r²SCAN gives Li2HP3O9 in P1 a volume of 10.3 Å³ per atom.
r²SCAN gives Ca2Pd5Ga4 intermetallic in Fmmm a volume of 18.8 Å³ per atom.
r²SCAN gives La12MgCo6 intermetallic in Im-3 a volume of 28.3 Å³ per atom.
r2SCAN+rVV10 predicts that Rb2NpS4 (rubidium neptunium sulfide) in I4/mmm has a volume of 30.7 Å³ per atom.
r²SCAN predicts that Hf2RhPt9 in P4/mmm has a volume of 15.8 Å³ per atom.
r²SCAN gives Ni6Ca2SiB in R-3m a volume of 14.0 Å³ per atom.
r²SCAN predicts that Ba2CaSn2 intermetallic in C2/m has a volume of 39.4 Å³ per atom.
r²SCAN gives LaAgOSe in P4/nmm a volume of 20.1 Å³ per atom.
r2SCAN+rVV10 predicts that KTmCdBr6 (potassium thulium cadmium bromide) in P-31c has a volume of 33.8 Å³ per atom.
r²SCAN gives Sr2ZnSn2 in C2/m a volume of 29.7 Å³ per atom.
r²SCAN predicts that MnIr3 intermetallic in Pmmn has a volume of 13.9 Å³ per atom.
r2SCAN+rVV10 predicts that C5H6AgNO3 in P2_1 has a volume of 9.4 Å³ per atom.